DFT results

1. Ag3VO4 in C2/c: DFT-r2SCAN shortest Ag nearest-neighbour distance 2.158 Å
2. Ag3AuCu2Sn2 in Pm: DFT-PBEsol shortest Ag nearest-neighbour distance 2.695 Å, maximum first-shell bond length around silver 3.149 Å
3. AgCu2Al3 in P2/m: DFT-r2SCAN shortest Ag nearest-neighbour distance 2.652 Å, maximum first-shell bond length around silver 2.836 Å